Computed values

MACE-MPA-0+D3(BJ) (machine-learned potential) run on Mg₃ZnSiGeO₈ in P3m1, #156 finished: formation enthalpy = -2.52 eV per atom
PET-OMAD-S (machine-learned potential) run on ZrTiC₂ in Pmmn, #59 finished: formation enthalpy = -0.87 eV per atom